First-principles data

CoAlGe [No. 129] was studied in PBEsol+DMFT, where its largest lasting moment of a d shell in the paramagnet equals 0.249 μB, its largest instantaneous moment of a d shell equals 1.351 μB and its mass enhancement of the quasiparticles equals 1.426. Measurements on unstrained Co (A1, Fm-3m) find a band gap of 0 eV (metallic, no gap). Co [Fm-3m] (-2% uniaxial strain along [001]) was studied in DFT-HSE06, where its theoretical band gap equals 0.00 eV. xenon [No. 194] (at p = 4.5 GPa) was studied in DFT (LDA), where its hole mass (harmonic mean over directions) equals 0.748 m_e. Pt5PdS12 [C2/m] (-0.8% uniaxial strain along [100]) was studied in r²SCAN+D3(BJ) (remark: doubtful), where its electron effective mass equals 0.34 m_e.